At the PBE level, TaNbSe3 (space group No. 11) ([010] axis strained uniaxially by -1.5%) shows a calculated band gap E_g of 0.0 eV. According to PET-OMAD-S (machine-learned potential), Ga2AlPAs2 (space group No. 156) has a formation enthalpy of -0.4 eV atom⁻¹. According to PBE+U, Eu2NdNi13B2 (space group No. 191) has a formation enthalpy of -0.2 eV atom⁻¹. At the GFN1-xTB (tight binding) level, AlB3As4 (space group No. 44) (P = 2 GPa) (remark: doubtful: it relaxed to a cell whose proportions differ from the given one's by over 8%) shows a density of states within about 0.2 eV of the Fermi energy of 0.282 states/eV per atom. At the PBE level, RuNi2Si6 (space group No. 164) shows a cell volume per atom of 14 Å3/atom. At the GFN1-xTB (tight binding) level, InGa3O6 (space group No. 148) (R-3 ordering, 12% unlike pairs) shows an energy per atom referenced to the R3 atomic arrangement of 22.65 meV atom⁻¹. At the GLLB-SC level, ZrSiC2 (space group No. 186) (+0.75% biaxial strain parallel to (0001)) shows a calculated min. direct gap of 1.952 eV. At the PBE level, Sr3SiSe (space group P3m1) (at 2 GPa) shows a frequency of the lowest Γ-point optical mode (negative values denote imaginary frequencies) of 54.35 cm⁻¹.